PBEsol gives Ca₂NF (calcium nitride fluoride) in R-3m a C33 of 113.7 GPa, a C44 of 34.91 GPa, a νH of 0.241, a longitudinal wave speed cL in a polycrystal of 6.559 km s⁻¹, a transverse wave speed cT in a polycrystalline solid of 3.831 km s⁻¹ and a ΘD (elastic) of 512.3 K.

BEEF-vdW gives Hf3ZrN in Pm-3m a wavenumber of the lowest-lying optical phonon at the Brillouin zone centre (negative if imaginary) of 113.9 cm^-1.

r²SCAN gives Cu3Sn in P63/mmc (+2% biaxial strain in the (0001) plane) (remark: without LO-TO splitting) a highest optical phonon frequency at Γ of 226 cm^-1.

LDA gives Sb3AlPAs3 in R3m a V/N of 28.2 Å^3/atom.